Simulation summary

When MoNiSi [Pnma, No. 62] is calculated with DFT (r2SCAN), the bulk modulus B$_0$ is 248 GPa.

We ran r2SCAN+U on Cr$_5$O$_6$ [Cmmm, No. 65] and found that its net magnetic moment μ is 0.00 μB per atom.